Calculated properties

When a complex of a magnesium substitutional on hafnium and a sulfur substitutional on oxygen in monoclinic HfO2 (No. 14) (charge -1, spin 1/2, on the O site with 3 Hf at a mean 2.08 Å, about C1 symmetry, nucleus: O with 3 Hf at 2.08 to 2.14 Å, 3.0 Å from the atom with the most spin) is calculated with hybrid DFT (HSE06) (remark: this charge is never the stable one), the principal ¹⁷O hyperfine value (smallest in size) is -3.51 MHz, the principal ¹⁷O hyperfine value (middle in size) is -3.53 MHz, the principal ¹⁷O hyperfine value (largest in size) is -16.0 MHz and the core-polarization part of the isotropic ¹⁷O hyperfine coupling is 3.20 MHz.
We ran hybrid DFT (HSE06) on a complex of a carbon substitutional on aluminum and a calcium substitutional on aluminum in alpha-Al2O3 (charge -1, spin 1/2, about C1 symmetry, nucleus: O with 1 C at 1.35 Å and 2 Al at 1.89 to 2.08 Å, 1.35 Å from the atom with the most spin) and found that its principal ¹⁷O hyperfine value (smallest in size) is -25.8 MHz, its principal ¹⁷O hyperfine value (middle in size) is -26.5 MHz, its principal ¹⁷O hyperfine value (largest in size) is -64.3 MHz and its core-polarization part of the isotropic ¹⁷O hyperfine coupling is 7.70 MHz.